DFT results

We ran r2SCAN+rVV10 with HSE06 band edges on ZnGa2Se4(100) deposited on ZnP2(001) and found that its valence band discontinuity ΔEv (positive if higher in ZnGa2Se4) is -0.800 eV and its conduction band discontinuity ΔEc (positive if higher in ZnGa2Se4) is -0.497 eV.

When MgAl2O4(110) deposited on AlGaAs2(112) [zincblende (110)] is calculated with r2SCAN+rVV10 with HSE06 band edges, the valence band discontinuity ΔEv (positive if higher in MgAl2O4) is -3.91 eV and the conduction band discontinuity ΔEc (positive if higher in MgAl2O4) is 1.61 eV.